With GGA-PBE, we obtain for a neutral Ru monovacancy (V_Ru) in RuScP (space group No. 189) (27-atom cell, μi = μi(pure element)) a formation enthalpy of 1.25 eV.

With GGA-PBEsol, we obtain for a neutral Si monovacancy (V_Si) (site 3 of 8) in GeSi4 (space group No. 160) (30-atom simulation cell, Ge-rich chemical potentials) (remark: doubtful) a formation enthalpy of 2.71 eV.

Calculations on a neutral As-on-Cu antisite in ZrCuSiAs (space group P4/nmm) (32-atom cell, from the pure elements) with GGA-PBEsol yield a formation enthalpy of 2.46 eV.

Calculations on a neutral Zr vacancy (4-fold site) in HfZr2TiO8 (space group I-4) (24-atom cell, from the pure elements) with GGA-PBEsol (remark: doubtful: the run may have ended in a false, metastable or unconverged electronic or spin state) yield a formation enthalpy of 15.21 eV.

With SevenNet-0+D3(BJ) (machine-learned potential), we obtain for a neutral As vacancy (site 5 of 5) in In3Al3PAs5 (space group Pmm2) (24-atom cell, from the pure elements) a formation enthalpy of 3.42 eV.

With LDA, we obtain for a neutral P-on-As antisite (P_As) in Al2Ga2P3As (space group No. 38) (32-atom cell, μi = μi(pure element)) (remark: doubtful: it includes the strain energy of another functional's geometry) a formation enthalpy of -0.24 eV.

With MACE-MPA-0 (machine-learned potential), we obtain for a neutral Cu-on-Sb antisite in Cu3SbSe4 (space group I-42m) (32-atom cell, from the pure elements) a formation enthalpy of 0.55 eV.

Calculations on a neutral Ti vacancy (site 1 of 3) in TaTi3Si4 (space group Pmmm) (32-atom cell, from the pure elements) with r²SCAN yield a formation enthalpy of 2.02 eV.

Calculations on a neutral Ge-on-C antisite (site 1 of 5) in Si6C5Ge (space group P1) (24-atom cell, from the pure elements) with GGA-PBE yield a formation enthalpy of 2.74 eV.

With LDA, we obtain for a neutral Te monovacancy (V_Te) (site 4 of 4) in Cd2PbSeTe2 (space group No. 8) (36-atom cell, μi = μi(pure element)) a formation enthalpy of 1.87 eV.

Calculations on a neutral Ti-on-Si antisite (Ti_Si) (site 2 of 2) in TiSi3O8 (space group No. 12) (36-atom cell, μi = μi(pure element)) with GGA-PBE yield a formation enthalpy of -0.95 eV.

Calculations on a neutral Hf-on-W antisite (Hf_W) in WHfN (space group No. 157) (27-atom cell, μi = μi(pure element)) with rev-vdW-DF2 (remark: doubtful: it includes the strain energy of another functional's geometry) yield a formation enthalpy of -1.47 eV.

Calculations on a neutral O vacancy (5-fold site) in KLiMnO2 (space group C2/m) (30-atom cell, from the pure elements) with r²SCAN (remark: doubtful: it includes the strain energy of another functional's geometry) yield a formation enthalpy of 5.77 eV.

Calculations on neutral interstitial O (O_i) in rutile SnO2 (24-atom simulation cell, Sn-rich chemical potentials) with r2SCAN+D3(BJ) (remark: doubtful: it includes the strain energy of another functional's geometry) yield a formation enthalpy of 5.30 eV.

Calculations on a neutral Sn vacancy (next to 1 Ge and 3 Sn) in Sn2GeSi (space group P3m1) (32-atom cell, from the pure elements) with rev-vdW-DF2 yield a formation enthalpy of 0.54 eV.

With GGA-PBEsol, we obtain for neutral interstitial Mo (Mo_i) in Mo3WTe8 (space group No. 25) (24-atom cell, μi = μi(pure element)) (remark: doubtful: it includes the strain energy of another functional's geometry) a formation enthalpy of 2.58 eV.

Calculations on a neutral Ti-on-Ta antisite (Ti_Ta) in Ru2TaTi (space group No. 123) (32-atom cell, μi = μi(pure element)) with GGA-PBEsol yield a formation enthalpy of -0.96 eV.

Calculations on a neutral Pd monovacancy (V_Pd) in Ni4Pd2PtFe (space group No. 99) (32-atom cell, μi = μi(pure element)) with GGA-PBEsol yield a formation enthalpy of 1.47 eV.

Calculations on a neutral Ag monovacancy (V_Ag) in AgAu3 (space group No. 166) (32-atom simulation cell, Au-rich chemical potentials) with GGA-PBE (remark: doubtful: it includes the strain energy of another functional's geometry) yield a formation enthalpy of 0.73 eV.

With GGA-PBE, we obtain for a neutral Al-on-P antisite (site 1 of 3) in Al4P3As (space group R3m) (32-atom cell, from the pure elements) a formation enthalpy of 3.92 eV.

Calculations on a neutral As interstitial in NaMgAs (space group P4/nmm) (48-atom cell, from the pure elements) with GGA-PBEsol (remark: doubtful) yield a formation enthalpy of 1.86 eV.

With GGA-PBEsol, we obtain for a neutral P monovacancy (V_P) in Ir2BaP2 (space group No. 139) (25-atom cell, μi = μi(pure element)) a formation enthalpy of 2.25 eV.

With PET-MAD-S 1.6 (machine-learned potential), we obtain for a neutral Cd monovacancy (V_Cd) (next to 3 S and 1 Te) in Cd2STe (space group No. 156) (36-atom cell, μi = μi(pure element)) a formation enthalpy of 2.62 eV.

With GGA-PBE, we obtain for a neutral As monovacancy (V_As) (site 2 of 7) in Al2Ga5As7 (space group No. 8) (42-atom cell, μi = μi(pure element)) (remark: doubtful: it includes the strain energy of another functional's geometry) a formation enthalpy of 2.67 eV.

Calculations on a neutral interstitial H atom (H_i) in AlGa4As4Sb (space group No. 1) (30-atom cell, μi = μi(pure element)) with PBE+D3(BJ) (remark: doubtful: it includes the strain energy of another functional's geometry) yield a formation enthalpy of 1.36 eV.

With GGA-PBE, we obtain for a neutral Si monovacancy (V_Si) in PbSiGe2 (space group No. 156) (36-atom cell, μi = μi(pure element)) a formation enthalpy of -0.04 eV.

With GGA-PBE, we obtain for a neutral O monovacancy (V_O) (site 5 of 7) in Ti2Pb4Sb2O13 (space group No. 44) (42-atom cell, μi = μi(pure element)) a formation enthalpy of 2.84 eV.

With MACE-MPA-0 (machine-learned potential), we obtain for a neutral Cd-on-Ga antisite (Cd_Ga) in Ga4ZnCdO8 (space group No. 216) (28-atom cell, μi = μi(pure element)) a formation enthalpy of 3.55 eV.

Calculations on a neutral Bi vacancy in LuBi2O4Cl (space group P4/mmm) (32-atom cell, from the pure elements) with GGA-PBE yield a formation enthalpy of 6.60 eV.

With GGA-PBEsol, we obtain for a neutral Ge monovacancy (V_Ge) (site 6 of 15) in SnGe15 (space group No. 156) (48-atom simulation cell, Sn-rich chemical potentials) a formation enthalpy of 2.30 eV.

Calculations on a neutral O interstitial in GaAlP2 (space group R3m) (28-atom cell, from the pure elements) with PBEsol+D3(BJ) (remark: doubtful: it includes the strain energy of another functional's geometry) yield a formation enthalpy of -2.11 eV.

With PBE+D3(BJ), we obtain for a neutral As monovacancy (V_As) (site 2 of 2) in AlGaAsSb (space group No. 6) (32-atom cell, μi = μi(pure element)) (remark: doubtful: it includes the strain energy of another functional's geometry) a formation enthalpy of 3.12 eV.